* Ca2Rh5Sn4 (Fmmm), 119Sn Mössbauer spectrum: r2SCAN isomer shift against CaSnO3 or SnO2 (Sn) 1.75 mm/s, quadrupole splitting (Sn) 1.71 mm/s, field gradient Vzz (Sn) -19.4 ×10²¹ V/m², field gradient's asymmetry (Sn) 0.63
* SrB2O4 (Cc): HSE06 theoretical least direct gap 7.56 eV, theoretical band gap with spin-orbit coupling 7.48 eV
* C4H7N3O (P21/c): r2SCAN + spin-orbit coupling valence spin splitting 0.00 meV, valence spin splitting coefficient α 0.00 eV Å, conduction spin splitting 0.00 meV, conduction spin splitting coefficient α 0.00 eV Å
* K2GeBr4 (Fdd2): r2SCAN+rVV10 shifted to the HSE06 gap onset of direct absorption at 1 per μm 4.18 eV, theoretical onset above band gap 0.06 eV, onset of direct absorption at 10 per μm 4.25 eV, direct absorption at 589 nm 0.00 per μm, efficiency of an ideal solar cell 0.5 μm thick by direct absorption 0.0 %
* Sr7Pd4O15 (Pc): r2SCAN mean Bader charge (Sr) 1.62 e, mean Bader charge (Pd) 1.41 e, mean Bader charge (O) -1.13 e
* Ba4NiSbO8 (Cmmm): HSE06 sizes of the largest moments within atomic spheres (Ni) 1.13 μB, sizes of the largest moments within atomic spheres (O) 0.12 μB
* NbMo3Fe8 (P3m1): r2SCAN shear modulus 108 GPa, Young's modulus 275 GPa, Poisson ratio 0.27, density 8.65 g/cm³, hydrostatic bulk modulus 199 GPa, universal anisotropy index 0.03
* C2H6Cd (P21/c): r2SCAN+rVV10 distance to the next valence band 0.00 eV